Task: estimate the HSE06 result for monoclinic C6H4Ag2N4 (P2_1/c, No. 14).
Answer: calculated minimum direct band gap 3.43 eV and calculated band gap in the presence of spin-orbit coupling 3.40 eV